GeSiO4 (C2), +4.5% biaxial strain in the (001) plane by SevenNet-l3i5 (machine-learned potential) => energy relative to the unstrained structure 13.87 meV atom⁻¹, ⟨σ∥⟩ (tension positive) 3.009 GPa
ordered Ge0.1Si0.9 (R3m), +3% biaxial strain in the (0001) plane, other dimensions held by GFN1-xTB (tight binding) => orientationally averaged effective hole mass (harmonic average) 0.311 m0, energy relative to the unstrained structure 22.23 meV atom⁻¹, ⟨σ∥⟩ (tension positive) 4.780 GPa
Ti2NbAl9 (C2/m) by r2SCAN meta-GGA => near-Fermi-level density of states (DOS, window half-width ≈ 0.4 eV) 0.333 states/eV per atom
ZnGeS2 (P4mm) by optB88-vdW => softest optical mode frequency at q = 0 (negative if unstable) -75.48 1/cm
CoPtNi2 (Pmmm) by WC => near-Fermi-level density of states (DOS, window half-width ≈ 0.2 eV) 1.188 states/eV per atom, mean Fermi speed 2.663 10⁵ m/s, spin polarization near EF -66.93 %, largest atomic spin magnetic moment 1.797 μ_B
ordered Ge0.9375Si0.0625 (Pm), at 2 GPa by DFT (PBEsol) => V/N 22.1 Å³/atom
PbZn2Ge2 (I4/mmm) by DFT (PBEsol) => near-Fermi-level density of states (DOS, window half-width ≈ 0.2 eV) 0.296 states/eV per atom
Cd4ZnHgTe6 (Pm), +1.5% uniaxial strain along [010] by DFT (PBEsol) => V/N 33.4 Å³/atom